Simulation summary

Calculations on Hg2 S4 Te1 Zn3 (space group Imm2) with TPSS (remark: doubtful: the gap is so narrow that the bands may be crossed or inverted) yield a theoretical minimum direct band gap of 0.182 eV.

With HSE06+D3(BJ), we obtain for C$_{56}$H$_{62}$Sn$_2$ (space group P-1) a theoretical E$_{gap}$ of 1.84 eV.

With rMS-RPBEl, we obtain for N4 Ti3 V1 (space group Cmmm) a formation energy per atom of -1.42 eV per atom.

With hybrid DFT (HSE06), we obtain for stannite CuMn$_2$InSe$_4$ (-0.5% [110] uniaxial strain) a mean ε$_{trans}$ of 0.149 %.